Q: What does r2SCAN give for O8PbTe2U (#14)?
A: The r²SCAN bandgap excluding SOC is 2.11 eV.

Q: What does r2SCAN give for BaSr2(BO3)2 (C2/m)?
A: The r²SCAN bandgap excluding SOC is 3.59 eV.

Task: estimate the r2SCAN result for F6KLuTl2 (#87).
Answer: r²SCAN bandgap excluding SOC 4.40 eV

Q: What does r2SCAN give for Cs3PaS8 (I-42m)?
A: The r²SCAN bandgap excluding SOC is 1.86 eV.

Q: What does r2SCAN give for BaCa2Te3 (P-3m1)?
A: The r²SCAN bandgap excluding SOC is 1.77 eV.

Q: What does r2SCAN give for BaO8Sr2V2 (#166)?
A: The r²SCAN bandgap excluding SOC is 4.12 eV.

Q: What does r2SCAN give for RbGaBP2O8(OH) (P21/c)?
A: The r²SCAN bandgap excluding SOC is 5.72 eV.

Q: What does r2SCAN give for Cs3N3Os (#176)?
A: The r²SCAN bandgap excluding SOC is 2.57 eV.

Task: estimate the r2SCAN result for FrCaBiCl6 (P312).
Answer: r²SCAN bandgap excluding SOC 4.56 eV

Task: estimate the r2SCAN result for calcium metagermanate perovskite (#62).
Answer: r²SCAN bandgap excluding SOC 2.88 eV

Task: estimate the r2SCAN result for Cu2S2Sr (#139).
Answer: r²SCAN bandgap excluding SOC 1.36 eV

Q: What does r2SCAN give for Rb2SnTe4Zn (#121)?
A: The r²SCAN bandgap excluding SOC is 1.02 eV.

Q: What does r2SCAN give for C10H14B2Cl4N2O4Pt (#2)?
A: The r²SCAN bandgap excluding SOC is 2.42 eV.

Q: What does r2SCAN give for CdF7NaZn2 (#74)?
A: The r²SCAN bandgap excluding SOC is 3.35 eV.

Task: estimate the r2SCAN result for BeO3RbSc (#11).
Answer: r²SCAN bandgap excluding SOC 4.82 eV

Q: What does r2SCAN give for NaIrCdH6 (F-43m)?
A: The r²SCAN bandgap excluding SOC is 3.96 eV.

Task: estimate the r2SCAN result for Fr4HgP2 (#166).
Answer: r²SCAN bandgap excluding SOC 0.66 eV

Q: What does r2SCAN give for Cu2HgSe2SiTe2 (#42)?
A: The r²SCAN bandgap excluding SOC is 0.14 eV.

Q: What does r2SCAN give for C6H8N2O2S2 (#14)?
A: The r²SCAN bandgap excluding SOC is 3.17 eV.

Task: estimate the r2SCAN result for Ca3P4Si (#62).
Answer: r²SCAN bandgap excluding SOC 1.53 eV

Q: What does r2SCAN give for N2O3Ti3 (#8)?
A: The r²SCAN bandgap excluding SOC is 1.96 eV.

Task: estimate the r2SCAN result for AsCsH2Zn2 (#63).
Answer: r²SCAN bandgap excluding SOC 2.09 eV

Q: What does r2SCAN give for BaLa2ZnS5 (I4/mcm)?
A: The r²SCAN bandgap excluding SOC is 1.86 eV.

Q: What does r2SCAN give for C16H14Br2N2 (P21/c)?
A: The r²SCAN bandgap excluding SOC is 3.27 eV.